Compound, Case, Theory, Remark, XPS chemical shift of Hf 4f7/2 from the substrate component [eV]
"HfO2(001) (monoclinic, hydroxylated, bridging OH at 7.6 nm⁻²)", "surface Hf atom (bonded to 6 O, and to N of the adsorbate; 1.1 Å below the adsorbate-free surface's top heavy atom) beside reacted Sn(NMe2)4 (turned into C8H25N4Sn (with H from the slab, on Hf and O)), adsorbed at a surface density of 0.95 × 10¹⁴ per cm²", HSE06 ΔSCF on r2SCAN+rVV10 geometries, "its lab check passed, but had no case like this; other products may be lower; less sure for a transition metal in a compound", 0.09